Calculated properties

At the r2SCAN meta-GGA level, the (21-30) surface of AgAlO2 (P63/mmc) (ending in AgO2 over 2 Al) shows a surface energy of 1.30 J/m2. According to r2SCAN meta-GGA, the (101) surface of MoSi2-type Zr2Pd (I4/mmm) (ending in half a plane of Pd over Zr) has a surface energy of 1.95 J/m2. At the r2SCAN meta-GGA level, the (1 0 1) tetragonal Pd$_{2}$BaSb$_{2}$ surface (#129) (top layer a half-occupied layer of Ba, then PdSb) shows a surface energy of 0.72 J/m2. At the r2SCAN+rVV10 level, the (101) surface of C6H6CdN10O2S (P-1) (ending in NS over N) shows a surface energy of 0.24 J/m2. According to r2SCAN meta-GGA, the (1 0 0) tetragonal Pt$_{2}$LaSi$_{2}$ surface (#129) (top layer Pt2LaSi2, then Pt2LaSi2) has a surface energy of 1.27 J/m2. At the r2SCAN+rVV10 level, the (0 0 1) orthorhombic Bi$_{4}$Ni$_{2}$Mg surface (#63) (top layer 2 Bi, then MgNi$_{2}$) shows a surface energy of 0.30 J/m2. According to r2SCAN meta-GGA, the (0001) surface of ScCrS3 (R-3) (ending in Cr over 3 S) has a surface energy of 0.36 J/m2. According to r2SCAN+U, the (01-12) surface of Sr3CaMnO6 (R-3c) (ending in half a plane of SrCa over O) has a surface energy of 1.50 J/m2. At the r2SCAN+rVV10 level, the (0 0 1) orthorhombic SmBr$_{3}$ surface (#63) (top layer Br, then SmBr) shows a surface energy of 0.24 J/m2. According to r2SCAN meta-GGA, the (0 0 1) orthorhombic AlZr$_{4}$C$_{2}$ surface (#63) (top layer a half-occupied layer of ZrAl, then Zr) has a surface energy of 1.92 J/m2. At the r2SCAN meta-GGA level, the (0 0 1) tetragonal BiPd$_{6}$La surface (#123) (top layer a half-occupied layer of PdBi, then 2 Pd) shows a surface energy of 1.21 J/m2. At the r2SCAN meta-GGA level, the (001) surface of BaNb2O6 (Pmma) (ending in 2 O over Nb2O2) shows a surface energy of 0.97 J/m2.